Calculated properties

compound & space group & system & functional & remark & volume [Å^3/atom] \\
\hline
BaYMn4P4 & P4/mmm, No. 123 & under 1.5 GPa & PBEsol & - & 15.7 \\
Sc6Zn6SnPb2 & C2/m, No. 12 & under 9 GPa & PBEsol & - & 17.3 \\
Sc5Co4In & P4/mmm & - & HSE06 & doubtful & 17.7 \\
Pt3SiGe4 & Pm & - & PBEsol & - & 17.6 \\